Calculated properties

| crystal | space group | case | method | remark | result |
|---|---|---|---|---|---|
| In6AlAs4Sb3 | R3m | - | r²SCAN | - | theoretical gap between the highest occupied and lowest unoccupied levels 0.000 eV |
| SrLaAsSe | R3m | Bi on the Se site, 1-in-7 replacement | BLYP | - | theoretical gap between the highest occupied and lowest unoccupied levels 0.000 eV |
| Bi2MoO6 | P42/mnm | Sn on the Bi site, x_Sn = 12.5% | HSE | - | theoretical gap between the highest occupied and lowest unoccupied levels 0.000 eV |
| baddeleyite (zirconia) | - | Mo on the Zr site, 1-in-8 replacement | HSE | - | theoretical gap between the highest occupied and lowest unoccupied levels 3.044 eV; total magnetization of the cell 2 μB; max. atomic spin moment m_s 1.280 μB |
| K3TaSeTe3 | R3m | neutral Te-on-Ta antisite defect, supercell size: 32 atoms | r2SCAN0 | - | theoretical gap between the highest occupied and lowest unoccupied levels 1.665 eV; total magnetization of the cell 1 μB; max. atomic spin moment m_s 0.209 μB |
| BaPbZr2O6 | Cm | neutral O vacancy (site 3 of 4), supercell size: 30 atoms | LC-ωPBE | - | theoretical gap between the highest occupied and lowest unoccupied levels 6.408 eV |
| CdHg3STe3 | Amm2 | In substituting for Cd, 1 in 4 | SG4 | - | theoretical gap between the highest occupied and lowest unoccupied levels 0.000 eV |
| Hg14Zn2AsTe15 | Cm | - | GGA-PBEsol | - | theoretical gap between the highest occupied and lowest unoccupied levels 0.000 eV |
| ordered Cd0.5Hg0.5Te | P3m1 | Tl on the Hg site, 1-in-9 replacement | HLE17 | doubtful: the moment doesn't fit the electron count, so bands are partly filled on this k-mesh | theoretical gap between the highest occupied and lowest unoccupied levels 0.000 eV |
| Ba3Sr4O7 | Immm | P on the O site (site 4 of 4), 1-in-14 replacement | AM05 | - | theoretical gap between the highest occupied and lowest unoccupied levels 0.110 eV |
| ordered Ge3.5Si3.5C | P1 | O on the C site (next to 4 Si), 1-in-4 replacement | BEEF-vdW | - | theoretical gap between the highest occupied and lowest unoccupied levels 0.000 eV |
| B-vanadium pentoxide | C2/c | Hf on the vanadium site, x_Hf = 25% | GW (G0W0 from r2SCAN) | - | theoretical gap between the highest occupied and lowest unoccupied levels 1.591 eV |
| InAl5Sb6 | Pm | Ge substituting for Al (site 3 of 5), 1 in 10 | LDA | - | theoretical gap between the highest occupied and lowest unoccupied levels 0.000 eV |
| La3BiO7 | Cmcm | Ba on the La site (7-fold site), 1-in-12 replacement | r2SCAN+D3(BJ) | - | theoretical gap between the highest occupied and lowest unoccupied levels 0.609 eV |
| Hg2Zn2SeTe3 | P3m1 | - | N12 | - | theoretical gap between the highest occupied and lowest unoccupied levels 0.000 eV |
| tetragonal copper cadmium germanium selenide | - | Sb on the Se site, 1-in-16 replacement | GGA-PBEsol | - | theoretical gap between the highest occupied and lowest unoccupied levels 0.000 eV |
| WMo2VTe8 | P-6m2 | Sb on the W site, 1-in-4 replacement | HSE | - | theoretical gap between the highest occupied and lowest unoccupied levels 0.000 eV; max. atomic spin moment m_s 1.404 μB |
| TiS3 (titanium trisulfide) | P21/m | Al on the Ti site, 1-in-8 replacement | DD-r2SCANH | - | theoretical gap between the highest occupied and lowest unoccupied levels 0.000 eV |
| InGa2N2As | P3m1 | neutral Ga vacancy (next to 4 N), supercell size: 48 atoms | HSE | - | theoretical gap between the highest occupied and lowest unoccupied levels 0.000 eV |
| ordered Si0.5Ge0.1Sn0.4 | Imm2 | neutral Sn-on-Si antisite defect (site 5 of 5), supercell size: 30 atoms | LDA | - | theoretical gap between the highest occupied and lowest unoccupied levels 0.152 eV |
| K3NO3 | I4cm | - | CAM-B3LYP | - | theoretical gap between the highest occupied and lowest unoccupied levels 4.517 eV |
| wolframite-type indium vanadate | - | Hf on the In site, 1-in-4 replacement | HSE | - | theoretical gap between the highest occupied and lowest unoccupied levels 1.653 eV; total magnetization of the cell 1 μB; max. atomic spin moment m_s 0.958 μB |
| PbSnSe2 | R-3m | - | SCAN+rVV10 | - | theoretical gap between the highest occupied and lowest unoccupied levels 0.025 eV |
| β-tellurium trioxide | - | Hf on the Te site, 1-in-8 replacement | DD-r2SCANH | - | theoretical gap between the highest occupied and lowest unoccupied levels 0.000 eV; total magnetization of the cell 2 μB; max. atomic spin moment m_s 0.201 μB |
| Cd4GaP7 | P1 | long dopant–dopant distance | r²SCAN | - | theoretical gap between the highest occupied and lowest unoccupied levels 0.109 eV |
| In6PAs3Sb2 | P-4m2 | Pb substituting for In (next to 4 As), 1 in 12 | HSE | - | theoretical gap between the highest occupied and lowest unoccupied levels 0.000 eV |
| WMo3S4Te4 | Cm | neutral W-on-Te antisite defect (site 1 of 4), supercell size: 24 atoms | LDA | - | theoretical gap between the highest occupied and lowest unoccupied levels 0.087 eV |
| In4N2PAs | Pmm2 | - | BLYP | - | theoretical gap between the highest occupied and lowest unoccupied levels 0.000 eV |
| Ga5AlAs3Sb3 | Pm | neutral Al-on-As antisite (site 2 of 3), 24-atom cell | HSE | - | theoretical gap between the highest occupied and lowest unoccupied levels 0.000 eV |
| SrRu2O6 | P-31m | Mg on the Sr site, x_Mg = 12.5% | r²SCAN | - | theoretical gap between the highest occupied and lowest unoccupied levels 0.000 eV |
| cubic barium zirconate | Pm-3m | Cr on the Zr site, x_Cr = 12.5% | HSE | - | theoretical gap between the highest occupied and lowest unoccupied levels 2.069 eV; total magnetization of the cell 2 μB; max. atomic spin moment m_s 2.030 μB |
| In3Al3NP5 | P3m1 | Fe on the Al site (site 1 of 3), 1-in-9 replacement | HSE | - | theoretical gap between the highest occupied and lowest unoccupied levels 0.107 eV; total magnetization of the cell 5 μB; max. atomic spin moment m_s 3.771 μB |